DFT results

optB86b-vdW predicts that the (110) surface plane of Ag3Cu [P4/mmm] (film 8.0 angstroms in thickness) (remark: doubtful: it includes the strain energy of another functional's geometry) has a γ_surf of 1.3 J m-2.